PBEsol+D3 gives t-elemental selenium a frequency of the lowest Γ-point optical mode (negative values denote imaginary frequencies) of 137.1 1/cm.
HSE06@PBE gives hexagonal zinc monosulfide ((11-20) plane strained biaxially by -2.4%) a computed min. direct gap of 3.314 eV. When unstrained ZnS (2H, P63mc) is measured, the band gap is 3.91 eV (2 K, gap at Gamma).
MACE-MPA-0+D3(BJ) (machine-learned potential) gives tetragonal LaLuAl<sub>2</sub>O<sub>6</sub> (P4/mmm) a K<sub>0</sub> of 201 GPa.
DFT (PBE) predicts that orthorhombic ordered PbHf<sub>0.5</sub>Ti<sub>0.5</sub>S<sub>3</sub> (Pmm2) (at p = 2 GPa) has a unit-cell edge length a of 4.826 Å, a b of 9.559 Å, a cell length c of 5.188 Å, a density of 5.781 g/cm³, a mean nearest-neighbour (NN) spacing of 2.445 Å and a minimum distance from Ti to its nearest neighbors of 2.151 Å.
DFT (PBEsol) gives orthorhombic NbIrSi (Pnma) a ΔE<sub>f</sub> of -0.92 eV atom⁻¹.
DFT-LDA gives rhombohedral indium gallium zinc oxide (R3m) (-1.5% uniaxial strain parallel to [0001]) a mean atomic volume of 11.2 Å3/atom.
PET-OMat-S (machine-learned potential) gives HfTaVC2 (R3m) a K<sub>0</sub> of 217 GPa.
DFT (PBEsol) gives a sheet of HfZrTaSe6 a near-Fermi-level density of states (DOS, window half-width ≈ 0.2 eV) of 0.323 states/eV per atom.